Computed values

SiO2(101) (α-cristobalite, 4.9 single silanols/nm²), band of the antisymmetric Hf-O stretch of OH bonded to Hf (one mode per cell) at the reacting site before the step Hf-O-H* + Zr(NMe2)4 → Hf-O-Zr(NMe2)3* + HNMe2 (earlier: HfCl4 binds at O-H and loses Cl as HCl, then H2O replaces the grafted group's Cl with OH, releasing HCl (three times)), 1.6 nm² cell by DFT-PBEsol (remark: not checked against measurements; less sure, as it couples to atoms that were held; rough, from few k-points) → sum of the two in-plane components of the infrared intensity per cell 250 km/mol
Ru(0001), with a quarter layer of O in hcp hollows (2×2), band of the bend of CH bonded to two C and Pt (the 4th highest in wavenumber of 5 such; 3 modes per cell) at the reacting site after the step Pt(MeCp)Me3 → C9H15Pt* + H* (Pt(MeCp)Me3 dissociates at a C-H bond of the ring's methyl), 1.0 nm² cell by DFT-PBEsol (remark: not checked against measurements; the product may have lower forms) → infrared band strength per cell for out-of-plane polarisation 4.6 km/mol